formula & case & functional & remark & result \\
\hline
SiMe3(NMe2) adsorbed on GaN(0001), with three F for every four top Ga atoms & coverage 0.95 per nm², intact & RPBE-D3//r²SCAN+rVV10 & not checked against measurements; the slab has an unscreened polarization field; a bond of the surface opens & adsorption energy (negative if bound) -1.56 eV \\
amorphous Ga-Zn oxide (Ga:Zn = 5:1) & Ga atom (bonded to 4 O; 2.90 Å from the defect) at interstitial H (charge +1; as a hydroxyl; nearest metals Ga at 2.3 Å, Ga at 2.4 Å, Ga at 2.7 Å, Ga at 2.9 Å and Ga at 3.1 Å) & r²SCAN & not checked against measurements; a learned potential made the glass; without the cell's charged background, about 0.2 eV higher per unit of positive charge; with the core hole its sign may differ & Ga 1s binding energy shift without final-state effects, relative to the Ga average in the defect-free film 0.24 eV; initial-state ΔBE(Ga 1s) vs. the same atom without the defect 0.10 eV \\
the reaction Al(CH3)2* → Al(CH3)* + CH3* on Al-terminated D023-ZrAl3(110) & - & rev-vdW-DF2 & this method puts whole depositions too far uphill & ΔE_rxn (species adsorbed separately) -0.11 eV \\
β-Si3N4(0001) covered with NH2 (6.0 nm⁻²) and NH (6.0 nm⁻²) & band of the scissor of CH2 bonded to C and N (mixed with the antisymmetric deformation of CH3 bonded to N; antisymmetric deformation of CH3 bonded to C; one mode per cell) at the reacting site after the step N-Hf(NH2)(NEtMe)2* + NH3 → N-Hf(NH2)2(NEtMe)* + HNEtMe (earlier: Hf(NEtMe)4 binds at N-H and loses NEtMe as HNEtMe, then NH3 replaces the grafted group's NEtMe with NH2, releasing HNEtMe), cell area 1.5 nm² & rev-vdW-DF2 & not checked against measurements; the product may have lower forms & out-of-plane IR intensity per cell 0.0 km/mol \\